Calculated properties

| Formula | Symmetry | Theory | Result |
|---|---|---|---|
| Ag2AuGeTe4 | I-42m | r2SCAN+rVV10 | ε_2 at 0.5 eV excluding the intraband (Drude) term 13; ε_2 at 0.75 eV excluding the intraband (Drude) term 14; ε_2 at 1 eV excluding the intraband (Drude) term 7.3; ε_2 at 1.25 eV excluding the intraband (Drude) term 9.2; ε_2 at 1.5 eV excluding the intraband (Drude) term 9.2; ε_2 at 2 eV excluding the intraband (Drude) term 4.9 |
| Ta-Ru compound TaRu3 | Imm2 | r2SCAN | ε_2 at 3 eV excluding the intraband (Drude) term 25; ε_2 at 5 eV excluding the intraband (Drude) term 15 |